Simulation summary

- BiCuF6 in C2/m, no. 12: r²SCAN+rVV10 effective hole mass for density of states calculations 7.0 mₑ, effective DOS Nv (T = 300 K) 4.6e+20 per cm³, energy separation to the next valence band of the same spin 0.29 eV
- Ba2Ta2O7 in Imma, no. 74: r2SCAN effective mass of holes in the c direction 1.7 mₑ, effective hole mass parallel to b 1.8 mₑ, hole effective mass along the a axis 5.1 mₑ
- CaRh3Ga2 in P6/mmm: r2SCAN Vzz(Ga) -9.27 ×10²¹ V/m², asymmetry parameter of the electric field gradient at Ga 0.00, absolute value of eQV_zz/h at the gallium nucleus 38.3 MHz, highest pure quadrupole resonance frequency of gallium 19.2 MHz
- Ca2Sn2As3 in C2/m, no. 12: r²SCAN+rVV10 reflectance (λ = 450 nm) 40 %, reflectance (λ = 550 nm) 38 %, reflectance (λ = 633 nm) 37 %, reflectance (λ = 650 nm) 38 %
- SrPdZn2Ge in Imm2: r2SCAN Vzz(Sr) 1.51 ×10²¹ V/m², asymmetry parameter of the electric field gradient at Sr 0.15, absolute value of eQV_zz/h at the strontium nucleus 11.1 MHz, highest pure quadrupole resonance frequency of strontium 1.85 MHz, Vzz(Pd) 7.50 ×10²¹ V/m², asymmetry parameter of the electric field gradient at Pd 0.83
- Mg4Cu5Zn in P4/mmm: r2SCAN copper 3d density of states at the Fermi energy per eV per copper atom 0.056, zinc 3d density of states at the Fermi energy per eV per zinc atom 0.006
- TiV2Sn in P42/mmc: r2SCAN bare conduction-electron plasma energy Ep 1.79 eV, lowest plasmon frequency 17.25 eV, solar-weighted absorptance of an optically thick sample 44 %, visible light transmission (VLT) through a 10 nm film 20 %, average interband ε₂ between 800 and 2500 nm 36
- PtAgAu in C2/m, no. 12: r2SCAN density of states at the Fermi level 0.37 per eV per atom
- Li2IrAgH6 in P-3m1, no. 164: r²SCAN shifted to the HSE06 gap n∞ 1.98, optical dielectric constant 3.93, n(589 nm) 2.04, double refraction at long wavelengths 0.151, birefringence at 589 nm 0.169, Abbe number (νd) 24
- CaY2Se4 in Cmcm, no. 63: r²SCAN+rVV10 energy above hull (E_hull) 16 meV atom⁻¹, atomisation energy per atom 5.32 eV atom⁻¹, ρ 4.75 g/cm3 [observed: CaY2Se4 (Yb3Se4 type): density 4.47 g/cm³ (X-ray)]
- Sr2CuZn4Ga3 in P-4m2, no. 115: r2SCAN shortest Cu–Zn bond length 2.51 Å, shortest Zn–Ga bond length 2.51 Å, shortest Sr–Ga bond length 3.32 Å
- Pt6AgAuB2 in P6/mmm: r2SCAN (remark: elastically unstable) ρ 17 g/cm3